Measurements on ZnS (phase not stated) find an ionisation energy of 7.6 eV. Within PBE, the (101̄0) 6H-ZnS surface (7.8 Å film) is found to have a valence band maximum below the vacuum level of 5.12 eV.
Experiment gives bulk As2Se3 (P21/c) a band gap of 1.8 eV. Within LDA, a sheet of As2Se3 (space group P21/c) (1 layer) is found to have a calculated band gap of 1.38 eV.